| compound | symmetry | case | experiment | theory | remark | result |
|---|---|---|---|---|---|---|
| NbRu2Al | Fm-3m | Zn substituting for Ru, 1 in 16 | - | r2SCAN+rVV10 | - | near-Fermi-level density of states (DOS, window half-width ≈ 0.4 eV) 0.157 states/eV per atom |
| InScY$_2$N$_4$ | Pmm2, No. 25 | Cd$_{In}$, 1 in 4 | - | M05-2X | - | theoretical energy gap between occupied and unoccupied states 0.000 eV |
| Al$_2$GaB$_2$N$_5$(010) surface | Imm2, No. 44 | 14.3 Å film | - | r2SCAN+SOC | - | surface energy 3.0 J m-2 |
| In$_6$As$_5$Sb | C2, No. 5 | neutral Sb$_{In}$ (site 2 of 3), 36-atom cell, from the pure elements | - | SevenNet-l3i5 (machine-learned potential) | - | energy of formation 1.2 eV |
| Cd$_2$RbCsSbAs | Imm2, No. 44 | - | - | DFT (PBEsol) | - | near-Fermi-level density of states (DOS, window half-width ≈ 0.4 eV) 0.103 states/eV per atom; G$_{Hill}$ 11.79 GPa; polycrystalline Young's modulus (Hill) 29.54 GPa; largest normal-mode wavenumber at the simulation cell's Brillouin-zone center 160.2 cm⁻¹; mixing enthalpy with respect to P4mm CsRbCd$_2$Sb$_2$ and P4mm CsRbCd$_2$As$_2$ 9.662 meV/atom; VRH Poisson's ratio 0.253 |
| GeBiTe$_3$ | C2/m, No. 12 | - | - | DFT (PBEsol) | - | average volume per atom 30 Å³/atom |
| SrZn3 | R-3m | (11-20) surface, 4.3 Å film | - | HSE06 hybrid DFT | - | vacuum work function 3.3 eV |
| HfCaO$_3$ | Imma, No. 74 | neutral V$_{Hf}$, 30-atom cell, from the pure elements | - | optB86b-vdW | doubtful: it includes the strain energy of another functional's geometry | energy of formation 17.7 eV |
| rutile WO$_2$ | P4$_2$/mnm, No. 136 | S$_{O}$, 6.25% S | - | WC | doubtful: the cells may differ in a second way, such as a distortion that only some of them made, so their differences needn't come from the stated change | near-Fermi-level density of states (DOS, window half-width ≈ 0.4 eV) 0.311 states/eV per atom |
| ilmenite CdTiO3 | R-3 | - | - | r2SCAN meta-GGA | - | median of the energy distribution of optical transitions 6.749 eV |
| ZrHf$_2$PbO$_7$ | P2$_1$/m, No. 11 | - | - | DFT (PBEsol) | - | average electron effective mass 0.85 mₑ |
| Sr2OTe | Cmcm | (110) surface, 12.2 Å film | - | HISS+SOC | doubtful: it includes the strain energy of another functional's geometry | surface energy 0.7 J m-2 |
| AgScSe$_2$(100) surface | P2$_1$2$_1$2$_1$, No. 19 | 7.9 Å film | - | HISS+SOC | - | theoretical direct band gap 2.893 eV |
| Hf$_3$Ge$_2$ | P4/mbm, No. 127 | Ta$_{Hf}$ (6-fold site), 1 in 18 | - | HSE06 hybrid DFT | - | near-Fermi-level density of states (DOS, window half-width ≈ 0.4 eV) 0.476 states/eV per atom |
| plumboselite (Pb3SeO5) | Cmc21 | sheet, 1 layer | - | r2SCAN meta-GGA | - | electron affinity χ 2.1 eV |
| CoIrGe$_4$(101) surface | P4/mmm, No. 123 | 10.0 Å film | - | r2SCAN+rVV10 | - | vacuum work function 4.9 eV |
| SnSi$_2$GeSe$_8$ | C2, No. 5 | - | - | DFT-LDA | doubtful: it includes the strain energy of another functional's geometry | mixing enthalpy with respect to C2 SnGe$_3$Se$_8$ and C2 SnSi$_3$Se$_8$ -5.211 meV/atom |
| V2Fe3Al | - | (101) film, about 11 Å thick ({310} on the underlying cubic axes), with Co for the outermost Fe | - | DFT (PBEsol) | - | near-Fermi-level density of states (DOS, window half-width ≈ 0.2 eV) 0.832 states/eV per atom; spin polarization around the Fermi energy -1.60 %; largest atomic spin magnetic moment 0.679 μ_B |
| Ni$_8$Mn$_3$Sc | P3m1, No. 156 | Zn$_{Ni}$ (site 1 of 4), 1 in 24 | - | DFT (PBEsol) | - | ΔE$_{sub}$ -0.1 eV |
| Au$_2$AgNa$_3$C$_6$ | C2/m, No. 12 | - | - | HSEsol | - | reciprocal of the direction-averaged inverse hole effective mass 0.782 mₑ; G$_{Hill}$ 23.65 GPa; polycrystalline Young's modulus (Hill) 60.84 GPa; largest normal-mode wavenumber at the simulation cell's Brillouin-zone center 2080 cm⁻¹; mixing enthalpy with respect to P4/mmm NaAgC$_2$ and P4/mmm NaAuC$_2$ -1.933 meV/atom; VRH Poisson's ratio 0.286 |
| ZnZr$_4$Hf(101) surface | P4/mmm, No. 123 | 12.2 Å film | - | r2SCAN+SOC | doubtful: it includes the strain energy of another functional's geometry | surface energy 1.9 J m-2 |
| InPdGd(10-10) surface | P-62m, No. 189 | 19.7 Å film | - | SevenNet-l3i5 (machine-learned potential) | - | surface energy 0.9 J m-2 |
| chalcopyrite zinc germanium arsenide | I-42d | Br incorporated on the As sublattice, 1 out of 16 | undoped ZnGeAs2 (chalcopyrite, I-42d): band gap 1.16 eV | r2SCAN+rVV10 | - | theoretical largest gap near E$_F$ 0.439 eV; theoretical energy gap between occupied and unoccupied states 0.439 eV |
| BaSrY2O5 | Cm | - | - | DFT (PBEsol) | - | G$_{Hill}$ 46.10 GPa; polycrystalline Young's modulus (Hill) 121.5 GPa; largest normal-mode wavenumber at the simulation cell's Brillouin-zone center 521.7 cm⁻¹; mixing enthalpy with respect to C2/m Ba$_2$Y$_2$O$_5$ and C2/m Sr$_2$Y$_2$O$_5$ 7.887 meV/atom; VRH Poisson's ratio 0.317; v$_L$ (polycrystal) 5.641 km s⁻¹ |